formula  space group  functional  formation energy [eV/atom]
B2AsP  P3m1  r2SCAN+rVV10  -0.27
orthorhombic Yb₃LuNiCu₃Sn₄  Pmc2₁  r2SCAN meta-GGA  -0.57
tetragonal Ni₅Zn₂B₂As  P4/mbm  r2SCAN meta-GGA  -0.19
hexagonal KTi₃Mo₁₀S₂₆  P-6  r2SCAN meta-GGA  -1.06